DFT results

Ar at the Σ19 (116)[1-10] STGB in bcc Mo, substituting on the most compressed Mo site, one solute atom per 0.61 nm² by r²SCAN (remark: this method missed its lab check) => impurity segregation energy with respect to the substitutional position in bulk Mo (negative = attractive) -1.73 eV